- AlH2Cl adsorbed on Al-terminated Al3Ti(110): detailed balance with unit sticking on RPBE//rev-vdW-DF2 (remark: the same calculation in rev-vdW-DF2 missed its lab check on binding energies) base-10 logarithm of the desorption rate constant in s⁻¹ at 200 °C 2.6, base-10 logarithm of the desorption rate constant in s⁻¹ at 300 °C 5.0, base-10 logarithm of the desorption rate constant in s⁻¹ at 400 °C 6.8
- bare (111) face of copper, inhibitor layer of benzoic acid (bound by PhCOOH → C7H5O2* + ½ H2), grafting density 0.7 molecules/nm², 1.48 nm² simulation cell: r2SCAN+rVV10 mean O-Cu bond length to the surface 1.95 angstrom, mean Bader (QTAIM) charge of a molecule's largest adsorbed fragment -0.66 e, change in the cell's dipole moment from the uninhibited surface (positive if its positive end points outward) 0.37 e Å